DFT results

At the an independent-particle absorption spectrum (r²SCAN, shifted to HSE06's gap) level, La$_{3}$S$_{7}$TiZn (P6$_{3}$, No. 173) (gap: HSE06, wavelength: 589, thickness: 30) shows a calculated absorption onset offset E$_{onset}$ − E$_{g}$ of 0.01 eV, a refractive index n (λ = 589 nm) of 3.66 and a birefringence value (Δn) at λ = 589 nm of 2.589.
At the Boltzmann equation in PET-OMat, on a structure that the potential relaxed and DFT didn't, with Mg's mass set to 50.9 level, F$_{4}$MgV (Pnma, No. 62) (temperature: 300, mass of: Mg, mass: 50.9) shows a κ$_{C}$/(κ$_{P}$ + κ$_{C}$) at T = 300 K (MLIP-based phonon BTE, mass substitution on one element) of 6.00 %, a relative contribution of four-phonon processes to the scattering of heat-carrying modes at 300 K, from the Boltzmann transport equation with a machine-learned potential and one element's atomic mass modified of 7.0 %, a Λ$_{50}$ at 300 K (phonon BTE, MLIP, mass of one element changed) of 18.6 nm, an a-axis lattice thermal conductivity at 300 K (BTE, machine-learned potential, atomic mass of one element modified) of 5.18 W/(m·K), a MLIP-based phonon thermal conductivity in the b direction at 300 K from Boltzmann transport theory with one element's mass artificially altered of 4.53 W/(m·K) and a lattice thermal conductivity along the c axis at 300 K (BTE, machine-learning potential) with the atomic mass of one element changed of 13.56 W/(m·K).
According to G₀W₀@r²SCAN, Ca2InO(OH)3 (R3m) (gap: G0W0) has a calculated lowest direct QP bandgap (G0W0, before subtracting the exciton binding energy) of 2.80 eV.
At the r²SCAN+rVV10 level, Ag$_{2}$HgS$_{4}$Ti (Pmn2$_{1}$, No. 31) shows a D$_{calc}$ of 5.35 g/cm^3, an E$_{compound}$ − E$_{competing}$ phases of 48 meV per atom and an atomisation energy per atom of 3.65 eV per atom.
According to r²SCAN, Ba$_{2}$FeO$_{4}$ (I4/mmm, No. 139) has a shear modulus G of 47 GPa and a Young's modulus E of 123 GPa.
According to GGA-PBEsol, CuO$_{6}$V$_{2}$ (Pbcn, No. 60) has a shear modulus G of 47 GPa and a Young's modulus E of 127 GPa.
According to HSE06, with r²SCAN's spin-orbit correction, ordered ZnTe$_{0.5}$S$_{0.5}$ (I-42d, No. 122) (wavelength: 405, thickness: 500, diameter: 20, bias: 1.2, gap: HSE06, bands: semilocal) has a calculated bandgap of the photodiode absorber of 2.30 eV.
According to r²SCAN+rVV10, CsTl3Sn4TeS5 (P21) has a calculated minimum direct energy gap of 1.26 eV.